First-principles data

compound & space group & system & theory & E$_{surf}$ [J m⁻²] \\
\hline
La3Cu3BiSb3 & R3m & (0001) surface & r2SCAN & 0.47 \\
KAl$_2$GeAs(01$\bar{1}$4) surface & P$\bar{3}$m1 & - & r2SCAN+rVV10 & 0.61 \\
Sb4Se5S & P21/m & (100) surface & r2SCAN+rVV10 & 0.21 \\
YTiNbO6 & P21/c & (031) surface & r2SCAN & 1.23 \\